Simulation summary

Q: What does DFT-r2SCAN give for Ru5Ni3 (Cmmm)?
A: The formation energy is 0.19 eV per atom.

Task: estimate the rev-vdW-DF2 result for Mn2Fe5Pd3 (P2/m) (remark: doubtful: it includes the strain energy of another functional's geometry).
Answer: formation energy 0.06 eV per atom

Task: estimate the PET-OMAD-S (machine-learned potential) result for ordered Cd0.5Mg0.5S0.5Te0.5 (I-4m2).
Answer: formation energy -0.71 eV per atom

Task: estimate the DFT-r2SCAN result for KBaSb (F-43m).
Answer: formation energy -0.98 eV per atom

Q: What does DFT (LDA) give for MgCd2SnSe4 (Imm2) (remark: doubtful: it includes the strain energy of another functional's geometry)?
A: The formation energy is -0.30 eV per atom.

Task: estimate the DFT-PBEsol result for MgVO3 (R-3) (magnetic ordering: ferromagnetic).
Answer: formation energy -2.56 eV per atom

Q: What does r²SCAN+D3(BJ) give for TaWV2S8 (P3m1)?
A: The formation energy is -1.11 eV per atom.

Task: estimate the DFT-PBEsol result for RhCo2Fe9 (P4/mmm).
Answer: formation energy 0.09 eV per atom

Q: What does SevenNet-0 (machine-learned potential) give for In2AsSb (P4/nmm) (started as Pmmn)?
A: The formation energy is -0.01 eV per atom.

Q: What does r²SCAN+D3(BJ) give for PbCuSeF (P4/nmm)?
A: The formation energy is -1.16 eV per atom.

Q: What does DFT-PBEsol give for NiAgGe2 (P2_1/m)?
A: The formation energy is -0.04 eV per atom.

Q: What does PET-OMat-S (machine-learned potential) give for TiW2NiSi4 (Pm) (remark: doubtful: it relaxed to a cell whose proportions differ from the given one's by over 8%)?
A: The formation energy is -0.22 eV per atom.

Q: What does DFT (LDA) give for rutile-type ZrO2 (P42/mnm) (remark: doubtful: it includes the strain energy of another functional's geometry)?
A: The formation energy is -3.79 eV per atom.
In experiments on ZrO2 (monoclinic, P21/c), the formation enthalpy is -1080 kJ/mol, or -3.73 eV/atom (298 K).

Task: estimate the DFT (LDA) result for VNbCN (C2/m) (remark: doubtful: it includes the strain energy of another functional's geometry).
Answer: formation energy -1.11 eV per atom

Task: estimate the TPSS result for NbMo (Cmmm) (remark: doubtful: it includes the strain energy of another functional's geometry).
Answer: formation energy -0.09 eV per atom

Task: estimate the DFT-HSE06 result for LaRhAuGa2 (P4/nmm).
Answer: formation energy -0.83 eV per atom

Q: What does rMS-RPBEl give for NaAgBaCoV2O8 (P3m1) (remark: doubtful: it includes the strain energy of another functional's geometry)?
A: The formation energy is -1.89 eV per atom.

Task: estimate the RPA@r²SCAN result for Ag2TiN2 (P-3m1).
Answer: formation energy -0.20 eV per atom

Q: What does DFT-PBEsol give for Sr2GeO4 (Ama2)?
A: The formation energy is -2.57 eV per atom.

Q: What does DFT-HSE06 give for CoPdNi4 (Pm) (remark: doubtful: it includes the strain energy of another functional's geometry)?
A: The formation energy is -0.16 eV per atom.

Task: estimate the MACE-MPA-0 (machine-learned potential) result for CrRh2Sn (I4/mmm).
Answer: formation energy -0.31 eV per atom

Q: What does PET-OMAD-S (machine-learned potential) give for Hf3Sb4 (I4/mmm)?
A: The formation energy is -0.48 eV per atom.

Q: What does DFT-r2SCAN give for ScCrO4 (I41/amd) (spins ferromagnetic)?
A: The formation energy is -2.67 eV per atom.

Q: What does optB86b-vdW give for LaRuZn (P-62m) (remark: doubtful: it includes the strain energy of another functional's geometry)?
A: The formation energy is -0.25 eV per atom.